Calculated properties

DFT (r2SCAN) predicts that the Σ3 (112)[1-10] symmetric tilt grain boundary in L1₂ Al3Sc with S at the Al site (solute concentration per unit boundary area: 1.22 nm⁻²) has a shortest S-Sc distance of 2.61 Å, a shortest S-Al distance of 2.68 Å, a Bader charge of the S solute of -1.56 e and an expansion normal to the boundary, relative to the clean one of -0.01 Å.